DFT results

At the DFT-LDA level, Sn₂SeTe in R3̄m shows a formation energy from the elements of -0.35 eV atom⁻¹.